Calculated properties

With SevenNet-0 (machine-learned potential), we obtain for the (10-10) surface of wurtzite ZnSe in P63mc (6.9 Å film) a surface energy of 0.3 J/m². Experimentally, ZnSe (F-43m) has a surface energy of 0.6 J/m² ((110) face, fracture energy, fracture experiments). With SevenNet-l3i5 (machine-learned potential), we obtain for the (100) surface of Ru2IrCo in I4/mmm (7.4 Å film) a surface energy of 2.9 J/m². With PBEsol, we obtain for the (010) surface plane of Pb₃Cd₂Se₅ in C2/m (6.0 Å thick) a surface energy of 0.2 J/m². With MACE-MPA-0 (machine-learned potential), we obtain for the (100) surface plane of TiPtSi₂ in Pmn2₁ (6.1 Å thick) a surface energy of 1.2 J/m². With r2SCAN, we obtain for the (11-20) surface plane of Al₂NP in P3m1 (10.5 Å thick) (remark: doubtful: it includes the strain energy of another functional's geometry) a surface energy of 0.3 J/m². With vdW-DF-cx, we obtain for the (100) surface plane of PtNiGe₂ in Pmn2₁ (7.2 Å thick) (remark: doubtful: it includes the strain energy of another functional's geometry) a surface energy of 1.6 J/m². Calculations on the (0001) surface plane of ilmenite-type lithium metaniobate in R-3 (9.4 Å thick) with optB88-vdW (remark: doubtful: it includes the strain energy of another functional's geometry) yield a surface energy of 0.6 J/m². With PET-OMat-S (machine-learned potential), we obtain for the (100) surface plane of Pb₆S₅Se in C2/m (12.6 Å thick) a surface energy of 0.3 J/m². With optB88-vdW, we obtain for the (110) surface plane of WMoSi₄ in P4/mmm (6.8 Å thick) (remark: doubtful: it includes the strain energy of another functional's geometry) a surface energy of 2.3 J/m². With PBE, we obtain for the (010) surface plane of BiSb₃S₂Te₄ in Cm (4.2 Å thick) a surface energy of 0.1 J/m². With PET-OMAD-S (machine-learned potential), we obtain for the (100) surface plane of TiTaSi₄ in C2/m (20.4 Å thick) a surface energy of 1.5 J/m². Calculations on the (10-10) surface of wurtzite InN in P63mc (6.1 Å film) with PBE (remark: doubtful: it includes the strain energy of another functional's geometry) yield a surface energy of 1.2 J/m². With PBEsol, we obtain for the (010) surface of PtNiGeSi in P21/m (3.5 Å film) a surface energy of 1.4 J/m². With PBE+D3(BJ), we obtain for the (11-20) surface plane of Cs₂GeCS in P-6m2 (5.3 Å thick) (remark: doubtful: it includes the strain energy of another functional's geometry) a surface energy of -0.4 J/m². Calculations on the (010) surface plane of CoNiGeSi in Pmc2₁ (5.8 Å thick) with LDA (remark: doubtful: it includes the strain energy of another functional's geometry) yield a surface energy of 2.4 J/m². With PBEsol, we obtain for the (010) surface plane of CaHfSi₂ in Amm2 (4.0 Å thick) (remark: doubtful: it includes the strain energy of another functional's geometry) a surface energy of 1.7 J/m².